According to HSE06, orthorhombic SnCs$_{2}$As$_{2}$ [Ibam, #72] has a calculated energy band gap of 1.68 eV. At the DD-RSH-CAM level, rhombohedral Ca$_{2}$NCl [R$\bar{3}$m, #166] shows a calculated energy band gap of 4.48 eV. At the evGW0 level, K2NiF4-type Ca$_{2}$GeO$_{4}$ [I4/mmm, #139] shows a calculated energy band gap of 6.46 eV. At the r2SCAN+rVV10 level, rhombohedral Ga$_{2}$In$_{2}$HgAs$_{4}$S [R3m, #160] shows a calculated energy band gap of 0.06 eV.